Formula & Space group & Method & Electrical resistivity at 300 K [μΩ·cm] \\
\hline
tetragonal NaCaMgZrCo₃Si₃ & P4/nmm, #129 & DFT (PBEsol) & 32 \\
cubic Ti₈C₃N₄ & P4₃32, #212 & DFT (PBEsol) & 79 \\